First-principles data

compound & symmetry & case & theory & specific surface energy [J m⁻²] \\
\hline
triclinic ordered AgI1.5Cl0.5(010) surface & P-1, no. 2 & - & r2SCAN+rVV10 & 0.19 \\
Ni6Pt5 & P1 & (011) surface & DFT (r2SCAN) & 1.88 \\
hexagonal Al2Pt3Ca(30-31) surface & P6/mmm, no. 191 & - & DFT (r2SCAN) & 1.56 \\
orthorhombic Fe2Y3Si3(010) surface & Cmcm, no. 63 & - & DFT (r2SCAN) & 1.05 \\
Cu2Te3 & C2/m & (001) surface & r2SCAN+rVV10 & 0.34 \\
tetragonal iron hemiboride(310) surface & I4/mcm, no. 140 & - & DFT (r2SCAN) & 2.98 \\
orthorhombic Pt2NiTa(100) surface & Pmmn, no. 59 & NSP calculation & DFT (r2SCAN) & 2.18 \\
triclinic Ba(C6H4O2N)(NO3) & P-1, no. 2 & (001)-oriented surface & r2SCAN+rVV10 & 0.33 \\
columbite-type nickel(II) metavanadate(010) surface & - & - & r2SCAN+U & 0.72 \\
monoclinic Sn2ZnSr(111) surface & P2_1/m, no. 11 & - & DFT (r2SCAN) & 0.53 \\
cubic Cu2Ti4O(110) surface & Fd-3m, no. 227 & - & DFT (r2SCAN) & 2.18 \\
tetragonal Al3FeMn2(103) surface & P4/mmm, no. 123 & - & DFT (r2SCAN) & 1.59 \\